Computed values

formula & system & theory & remark & result \\
\hline
cubic boron nitride & W$_{B}$, net charge: +1, number of unpaired electrons: 2 & PBEsol (partly with r2SCAN force constants) + T-matrix & not checked against measurements; the defect's scattering is probably a little low; a weak resonance can come from the cell's size; leaves out scattering by the defect's spin or reorientation; from a small supercell, whose images affect the defect strongly & phonon frequency at the scattering resonance 3.2 THz \\
hydrogen-passivated Si$_{0.5}$Ge$_{0.5}$(100)-(2×1) surface with a single H on every dimer atom & reaction Ge-H* + SiMe3(NMe2) → Ge-SiMe3* + HNMe2 (SiMe3(NMe2) = (dimethylamino)trimethylsilane), surface cell area 1.22 nm² & HSE06-D3(BJ)//r2SCAN+rVV10 & r2SCAN+rVV10 missed its lab check on barriers; one random arrangement of the alloy & activation energy E$_{a}$ referenced to the adsorbed state 0.84 eV; E$_{TS}$ − E(separated reactants) 0.25 eV \\
the gas-phase reaction SiMe2Cl2 + H2O → SiMeCl2(OH) + CH4 & - & transition-state theory on ωB97M-V//PBE0-D3(BJ) & not checked against measurements; the barrier from the reactants' complex may be much higher & log10 of the pseudo-first-order rate coefficient (s⁻¹) at 200 °C under 100 Pa of the co-reactant -18.5; log10 of the pseudo-first-order rate coefficient (s⁻¹) at 300 °C under 100 Pa of the co-reactant -14.9; log10 of the pseudo-first-order rate coefficient (s⁻¹) at 400 °C under 100 Pa of the co-reactant -12.3 \\
fluorine incorporated at one Si lattice site 3.2 Å beneath the Mo$_{3}$Si(110) surface (Si-terminated) & - & r2SCAN+rVV10 on rescaled rev-vdW-DF2 geometries & the same calculation in rev-vdW-DF2 missed its lab check on pure metals & substitution energy of F for Si (F referenced to gas-phase HF minus ½ H$_{2}$, Si to solid Si) 4.97 eV \\
KNbO$_{3}$(001) thin-film capacitor (polar tetragonal P4mm phase) with VN(001) electrodes at zero bias (short circuit) & 17 cation planes thick, ending in KO, rock-salt VN strained to fit the film, abrupt single-domain model, polarity named as it started, planes counted from the interface that the polarization points away from & r2SCAN+rVV10 & not checked against measurements; the film lost most of its polarization as it relaxed & mean Bader charge per cation in cation plane 7 0.83 e; mean Bader charge per cation in cation plane 8 2.80 e; mean Bader charge per cation in cation plane 9 0.83 e; mean Bader charge per cation in cation plane 10 2.79 e; mean Bader charge per cation in cation plane 11 0.83 e; mean Bader charge per cation in cation plane 12 2.80 e \\
two-atom system of uncharged Sr and Pt in free space & lowest-lying state found, unrestricted orbitals & scalar-relativistic r2SCAN & - & N↑ − N↓ at 0.9 Å separation 0.00; N↑ − N↓ at 1 Å separation 0.00; N↑ − N↓ at 1.1 Å separation 0.00; N↑ − N↓ at 1.2 Å separation 0.00; N↑ − N↓ at 1.3 Å separation 0.00; N↑ − N↓ at 1.4 Å separation 0.00 \\
4H-silicon carbide & H$_{i}$–N$_{i}$, 4H polytype, charge +1, spin 1/2, about Cs symmetry, nucleus: H with 1 C at 1.09 Å, part of the defect, 1.98 Å from the atom with the most spin & HSE06 hybrid DFT & - & isotropic hyperfine constant a of the ¹H nucleus -12.4 MHz; ¹H anisotropic hyperfine constant b (A∥ = a + 2b) 5.69 MHz; spin-up minus spin-down electron count in the atom's Voronoi cell 0.009 electrons; N$_{s}$↑ − N$_{s}$↓ in the atom's PAW sphere -0.003 electrons; atomic p spin population ρ$_{p}$ (PAW sphere) 0.001 electrons \\
single Ta atom on suspended single-layer 1H-TaS$_{2}$ with one V_S in the top face & at the saddle point for penetration through the sheet & rev-vdW-DF2 & - & z coordinate relative to the sheet's mid-plane -0.40 Å; Bader partial charge of tantalum 1.38 e; Hirshfeld spin moment of Ta 0.00 μB; total spin magnetic moment 0 μB; shortest Ta-S distance 2.38 Å; closest Ta-Ta contact 2.72 Å \\
reactant complex of the gas-phase abstraction Ir(MeCp)(chd) + NH2 → Ir(cyclo[CH2CHCHCHCHCH])(MeCp) + NH3 & doublet; chd: 1,3-cyclohexadiene & PW6B95-D3(BJ)//ωB97X-D3(BJ) & not checked against measurements & H − H(separated reactants) at 298 K -82.2 kJ/mol \\
alpha-silicon nitride & B$_{Si}$, at the 6c position, 4 × N at ⟨d⟩ = 1.73 Å & r2SCAN meta-GGA & the spin is unsure; this charge state isn't settled & μ_B in the PAW sphere at defect charge state q = +1 -0.03 μB \\
single Se atom on a freestanding h-BN monolayer with one N vacancy & the relaxed defect's two sides differ, and one is called the upper, where it lands from above & r2SCAN+rVV10 & - & harmonic wavenumber ν̃ of the highest-frequency guest mode (rigid membrane) 209 cm^-1; 2nd highest harmonic vibrational frequency of the guest (sheet fixed) 200 cm^-1; harmonic vib. freq. of the guest (3rd highest, fixed host) 199 cm^-1 \\
gas-phase reaction MoCl5(NMe3) → MoCl5 + NMe3 & - & CCSD(T)//PBE0-D3(BJ) & - & bond dissociation enthalpy, ΔH_298 96.0 kJ/mol \\
initially bare rutile-phase TiO$_{2}$(110) with O replaced by F (2 F per O) at an areal density of 7.8 O nm⁻² & removal of one surface atom as TiF4(g), 1.15 nm² supercell & rev-vdW-DF2//r2SCAN+rVV10 & not checked against measurements; a rebuilt layer, which a real surface needn't reach; an upper bound; sensitive to the slab's thickness & lowest removal energy found among the sites, with any ligands supplied by the surface 3.20 eV \\
HfO$_{2}$ (amorphous, 6.7 surface OH per nm²) & Si atom (bonded to H and 3 C) of intact adsorbed SiHMe3, surface coverage 0.84 nm⁻² & HSE06 ΔSCF on r2SCAN+rVV10 geometries & its lab check passed, but had no case like this; one small patch, and a learned potential made the glass & Si 2p3/2 core-electron binding energy (CEBE) from the adsorbate-free substrate's vacuum level on a scale anchored to one measured line 105.45 eV \\
quartz-type germania & Hf$_{Ge}$, lowest-energy structure taken separately for each charge & HSE06 hybrid DFT & not checked against measurements & lowest principal value of the force dipole tensor at defect charge q = 0 (positive when it dilates the crystal) 2.0 eV; second-largest principal component of the elastic dipole tensor for charge state 0 (positive if the defect expands the lattice) 4.6 eV; P$_{1}$ in the 0 charge state (elastic dipole principal values ordered P$_{1}$ ≥ P$_{2}$ ≥ P$_{3}$, positive for dilatation of the crystal) 7.5 eV \\
tetragonal P4mm BaTiO$_{3}$(001) ferroelectric capacitor with Pt(001) electrodes under short-circuit boundary conditions & 21 cation planes thick, ending in TiO2, fcc Pt strained to fit the film, abrupt single-domain model & LDA on r2SCAN+rVV10 geometries & not checked against measurements; carriers spilled into the film in r2SCAN+rVV10, so barriers and fields reflect a pinned band edge, not the interface & out-of-plane electric field in the film (negative when opposite to the polarization) -1.2 MV/cm \\